DFT results

| Compound | Space group | Case | Functional | Largest atomic spin magnetic moment [Bohr magnetons] |
|---|---|---|---|---|
| PbRuO4 | Cmmm | 12 GPa | TPSS | 1.357 |